DFT results

TaTiMo2 (C2/m), on the lattice of TaWMo2; BEEF-vdW; calculated band-gap energy 0.0 eV
GaInFeMn (Pmmm), biaxially strained by -1% in the (010) plane; PBEsol+DMFT; calculated band-gap energy 0.0 eV
GaAlS2Se (Cm), -1.2% uniaxial strain along [010]; HSE; calculated band-gap energy 3.0 eV
Sn2HfSe6 (R-3), under an applied pressure of 2 GPa; rVV10; calculated band-gap energy 0.0 eV